First-principles data

- GaN (space group P63mc) doped with 1.2×10²¹ cm⁻³ Y (2.78% of the Ga sublattice), periodic dopants in the neutral charge state, lattice vectors of the r2SCAN-relaxed undoped host, spin-orbit effects omitted: LAK on r2SCAN geometries (remark: not checked against measurements) mean height above the valence-band top of the Y d level resonant with the conduction band 5.65 eV, E_bottom(Y d level in CB) − EV 5.42 eV, E_top − E_VBM for the Y d level in the conduction band 5.96 eV, electron occupancy of the resonant Y d level in the CB 0.0 %, Y contribution to the Y d-derived level in the conduction band 35 %